Computed values

Calculations on dissolved In in ZrN [Fm-3m] (rich limits set by the pure elements or spontaneous vacancies, ignoring other compounds) with r²SCAN (remark: this method missed its lab check) yield an activation energy for N-vacancy-mediated diffusion at equilibrium under Zr-rich conditions, referenced to the most stable site of 5.26 eV and an equilibrium Ea for N-vacancy-assisted diffusion from the ground-state site, N-rich of 11.91 eV.